DFT results

Ta on Ga's site in CuAu-ordered GaAlAs2 in P-4m2 (an ordered alloy) was studied in G0W0@r²SCAN + r²SCAN relaxation energies (remark: spin-orbit coupling matters here, and is left out; less sure for a partly filled d or f shell; not converged with the cell's size; not checked against measurements), where its (+2/+1) CTL above the VBM equals 0.49 eV. Within ωB97M-V/SMD//B3LYP-D4, the third transition state in the aqueous cleavage of the Ti-N bond of Ti(OH)3-NHTi(OH)3 (a cluster model of the oxidised surface of a nitride of Ti) by H2O2 (keeping its O-O bond) (3 further explicit waters, etchant at 1 mol/L, a path on which the metal first binds the new group; at this point: Ti-O forms and H transfer) is found to have a Wiberg index of the scissile Ti–N bond to the leaving group of 0.49, an IAO partial charge of the central Ti of 1.46 e, a leaving N atom charge (IAO) of -0.92 e and a Wiberg bond index of the forming Ti–O bond of 0.43. the gas-phase reaction SnHBr3 → SnBr3 + H was studied in a collision-limit estimate on CCSD(T)//PBE0-D3(BJ) (remark: not checked against measurements), where its log10 of an upper bound on the high-pressure rate constant in s⁻¹ at 200 °C equals -14.6, its log10 of an upper bound on the high-pressure rate constant in s⁻¹ at 300 °C equals -9.2 and its log10 of an upper bound on the high-pressure rate constant in s⁻¹ at 400 °C equals -5.3. The Zn–Zn complex (Zn_{Ga}–Zn_{Ga}) in monoclinic InGaZnO4 in P2/m (Ga and Zn ordered in rows, charge 0, spin 1, about C2h symmetry, nucleus: In with 6 O at 2.15 to 2.21 Å, 4.62 Å from the atom with the most spin, mean of 4 alike) was studied in DD-PBE0 on HSE06 geometries, where its CQ(¹¹⁵In) equals 156 MHz and its spin density integrated over the atom's Voronoi cell equals 0.000 electrons. The etch step (*Si)2GeCl2 → the surface without it + GeCl2(g) (GeCl2 leaving; once the site has reacted with 1 Cl2) on Si0.5Ge0.5(100)-(2×1) with one Cl per dimer atom (one Ge at the site coordinated before the step to Cl at 2.14 and 2.24 Å and Si at 2.37 and 2.46 Å, 1.22 nm² simulation cell) was studied in rev-vdW-DF2//r²SCAN+rVV10 (remark: r2SCAN+rVV10 missed its lab check on desorption; includes the strain of a crowded layer; one random arrangement of the alloy), where its reaction energy with the separated products as the final state equals 0.60 eV and its energy change on desorption of the gaseous product equals 0.26 eV. Within r2SCAN, the Cu_Al–Ti_Al defect pair in cubic Al in Fm-3m (supercell, N_sites = 108) (remark: not checked against measurements; may not be converged with the k-mesh; only an order of magnitude, with no vibrational entropy) is found to have a log₁₀ K_pair at 100 °C (dilute-limit equilibrium ratio of pair concentration to the product of isolated-solute concentrations, all per host atom) of 1.9 and a log₁₀ K_pair at 400 °C (dilute-limit equilibrium ratio of pair concentration to the product of isolated-solute concentrations, all per host atom) of 1.7. Within r²SCAN+rVV10, a Pca2_1 Hf0.5Zr0.5O2 (100) slab in vacuum (6 cation layers) (P ∥ c, alternating Hf/Zr planes, 2 NH3(ads)/26 Å² on each face) (remark: not checked against measurements) is found to have an interlayer relaxation between cation layers 1 and 2 relative to the bulk (numbered from the positive polar surface) of 2.4 %, an interlayer relaxation between cation layers 2 and 3 relative to the bulk (numbered from the positive polar surface) of 0.8 %, an interlayer relaxation between cation layers 3 and 4 relative to the bulk (numbered from the positive polar surface) of 0.4 %, an interlayer relaxation between cation layers 4 and 5 relative to the bulk (numbered from the positive polar surface) of 0.4 % and an interlayer relaxation between cation layers 5 and 6 relative to the bulk (numbered from the positive polar surface) of 0.6 %. The O–C complex (O_{i}–C_{i}) in diamond cubic Si in Fd-3m (charge +1, spin 1/2, about Cs symmetry, nucleus: Si with 1 O at 1.77 Å, 1 C at 1.82 Å and 3 Si at 2.32 to 2.59 Å, 1.82 Å from the atom with the most spin, mean of 2 alike) was studied in r²SCAN on HSE06 geometries (remark: sensitive to the k-mesh), where its spin density integrated over the atom's Voronoi cell equals 0.009 electrons. an O vacancy in amorphous In-Ga-Zn oxide (In:Ga:Zn = 5:1:6) (mean over sites) was studied in r2SCAN (remark: a learned potential made the glass; not checked against measurements; the RPA puts such levels lower in energy; leaves out sites that trap nothing, so probably too deep for the whole film; some of its traps are shallow in r2SCAN, and may ionise in a larger cell), where its (+2/0) CTL below the CBM equals -0.42 eV, its CTL (+2/0) depth from the CBM, including any downhill hop at each charge equals -0.60 eV and its ε(+2/0) below the CBM, with both charge states at the same site equals -0.31 eV. Within LAK on r²SCAN geometries, an O atom (bonded to 2 In, 1 Ga and 1 Zn; to 1 In, 1 Ga and 2 Zn without the defect; 2.23 Å from the defect) at an O vacancy holding one H (charge -1; as H on metal; the missing O was bonded to 1 In, 1 Ga and 2 Zn; nearest metals Ga at 1.5 Å, In at 1.9 Å, Zn at 2.2 Å, In at 3.0 Å and In at 3.6 Å) in amorphous In-Ga-Zn-O (In:Ga:Zn = 2:1:2) (remark: such values missed their lab check; a learned potential made the glass; metals trap two of the electrons, and in HSE06 such forms are almost never as stable as charge +1) is found to have a ¹⁷O NMR quadrupolar coupling parameter C_Q of 2.30 MHz. restructured a-Si3N4 with NH2 and NH groups after adsorption of 1.7 HF molecules per nm² (simulation cell with a 1.16 nm² cross-section parallel to the surface) was studied in r²SCAN+rVV10 (remark: a rebuilt layer, which a real surface needn't reach; one patch of a glass that a learned potential made), where its mean QTAIM (Bader) atomic charge in the starting surface, surface N subsequently bonded to 1 added H equals -1.98 e, its q_N from Bader analysis, averaged over surface N with 1 bonded added H, after modification equals -1.56 e, its mean interatomic distance, prior to modification, along the N–Si back bonds that stay intact, for surface N binding 1 added H equals 1.751 angstrom and its dbb(N–Si), mean over intact back bonds, after modification, surface N bonded to 1 added H equals 1.726 angstrom. Within transition-state theory on r²SCAN+rVV10, the reaction Ru(EtCp)2 → C14H17Ru* + H* (by C-H scission; Ru(EtCp)2 = bis(ethylcyclopentadienyl)ruthenium) at a full inhibitor layer of acetylacetone (enol) (bound by Hacac → C5H7O2* + ½ H2; 3.3 per nm²), less one molecule per cell, on bare Mo(110) (1.54 nm² cell, gas at 10 Pa) (remark: not checked against measurements; an unconfirmed saddle; assumes that the H is carried off; with estimated vibrations) is found to have a log10 of the net rate per site in s⁻¹ at 150 °C, ignoring competing reactions of -7.6, a log10 of the net rate per site in s⁻¹ at 250 °C, ignoring competing reactions of -6.4 and a log10 of the net rate per site in s⁻¹ at 350 °C, ignoring competing reactions of -5.6. dissociative electron attachment to gas-phase NClBr giving NBr⁻ (a weakly bound complex of fragments) + Cl was studied in CCSD(T)//ωB97X-D3(BJ) (remark: not checked against measurements), where its thermochemical threshold at 0 K equals 0.68 eV. A C atom (bonded to 3 H and Si; one of 3 alike) of intact adsorbed SiMe3(OEt) on a-Al2O3 functionalized with OH at 7.2 groups/nm² (adsorbed at an areal density of 0.90/nm²) was studied in HSE06 ΔSCF on r²SCAN+rVV10 geometries (remark: not checked against measurements; one small patch, and a learned potential made the glass; the surface is metastable, as it has a lower form), where its core-level C 1s binding-energy shift (relative to C bonded to 3 H and Si in gaseous SiMe3(OEt)) equals 0.04 eV. Within ωB97M-V//ωB97X-D3(BJ), gaseous BCl2(OSiH3) (name: dichloro(siloxy)borane) is found to have a Cl 3p character of the orbital vacated on vertical ionization of 96 % and an RMS radius of the vertically ionized orbital of 1.9 angstrom. Within HSE06 ΔSCF, an O atom (bonded to 2 Si at 1.67 to 1.68 Å with an angle of 114°; 2.5 Å from the defect's centre; 2.0 Å into the amorphous Si3N4 from the interface) at a Si dangling bond (backed by three N) (charge -1; 2.5 Å into the amorphous Si3N4 from the interface) in a stack of model 2 of the SiO2/Si3N4 interface (remark: atoms' shifts narrowly missed their lab check; one small model of the interface; includes this model's interface dipole) is found to have an EB − ⟨EB⟩ for O 1s (average taken inside the amorphous SiO2 without the defect) of -2.01 eV. A lattice O atom given an initial recoil energy in SiO2 (α-quartz type, PKA coordinated by 2 Si, 180-atom supercell, 0 K, recoil direction [-0.02 0.02 0.01 -1], 43° from the direction to a bonded neighbor, impact parameter 1.1 Å with the Si atom 1.2 Å ahead, PKA energy 22.6 eV, single trajectory) was studied in RPBE on r²SCAN geometries (remark: not checked against measurements), where its E_stored (relaxed defect configuration) equals 9.17 eV. Within CCSD(T)//ωB97X-D3(BJ), the gas-phase dissociative ionization e⁻ + MoCl2(NMe2) → MoCl(NMe2)⁺ + Cl + 2 e⁻ (remark: not checked against measurements) is found to have a thermochemical threshold at 0 K of 11.17 eV. Within transition-state theory on PBE0-D3(BJ) on r²SCAN+rVV10 geometries, one NH3 molecule in Si36O75H6 model of amorphous SiO2 with a 1:6 OH-to-Si ratio (remark: not checked against measurements; the glass is a bond-switching model; uncertain by an order of magnitude or more; a real film may be far more permeable; in some cells what the saddle joins is unconfirmed, or the barrier is only a lower bound for its path, or a lower path may be missing, or one of the path's saddles is unconfirmed, so the barrier may be too low) is found to have a log10 P (P in mol m⁻¹ s⁻¹ Pa⁻¹, dilute gas, 200 °C, median of 5 cells) of -20.2 and a log10 P (P in mol m⁻¹ s⁻¹ Pa⁻¹, dilute gas, 400 °C, median of 5 cells) of -19.0. Within r²SCAN+rVV10, an N atom (in C9H24HfN3O3; bonded to 2 C and Hf, and to Hf of the surface; one of 2 alike) of the adsorbed product of the step O-Hf(NEtMe)3* + O3 → O-Hf(NEtMe)2(NMeCHMe-OOOH)* (earlier: Hf(NEtMe)4 binds at O-H and loses NEtMe as HNEtMe) on hydroxylated monoclinic HfO2(-111) surface (2.3 terminal OH/nm², 2.3 bridging OH/nm²) (adsorbed at an areal density of 0.76/nm²) (remark: the product may have lower forms) is found to have a length of the shortest nitrogen–carbon bond of 1.48 angstrom, a maximum N–C bond length of 1.50 angstrom, a nitrogen–hafnium bond length of 2.20 angstrom, a nitrogen–hafnium bond distance to the surface of 2.42 angstrom and a height h above the top non-H atom of the adsorbate-free slab of 0.8 angstrom. Within PBE0-D3(BJ)/SMD//B3LYP-D4, Si(CH3)3–CH3 + HF (aqueous Si–C cleavage, low-k organosilicate cluster model) (reactants plus 3 explicit H2O, etchant conc. 1 M, direct non-adduct route) (remark: this method missed its lab check; the change with temperature is unreliable) is found to have a log10 of the Eyring rate constant per bond (s⁻¹) at 80 °C and 1 M etchant of -12.0. Within transition-state theory on PBE0-D3(BJ) with Lindemann falloff, the gas-phase reaction AlH2(CH3O) → AlH3 + HCHO (remark: the same calculation in ωB97M-V missed its lab check on main-group rates; the saddle lies below the separated products) is found to have a log10 k (s⁻¹) at 300 °C in 100 Pa N2 of -5.0. The Al_Cu–S_Cu defect pair in cubic Cu in Fm-3m (supercell of 108 sites, pair distance 4.42 Å, ideal sites 4.37 Å apart, 2 shared host neighbours) was studied in r2SCAN (remark: this method missed its lab check on indium's pairs in Cu and Ag), where its binding energy of the complex (positive if association is favoured) equals -0.012 eV. Within ωB97M-V/SMD//B3LYP-D4 with no outer waters, the neutral complex [Ta(C2H3O2)(OH)4(H2O)] in water (octahedral, singlet, ligand bound by 1 carboxyl O; ligand, in any protonation state: acetate) is found to have a HOMO level of -10.646 eV, an E(LUMO) (may correspond to a diffuse state) of 0.731 eV, a Gibbs energy of solvation in a continuum solvent of -103.3 kJ/mol and a dipole moment μ of 4.91 D.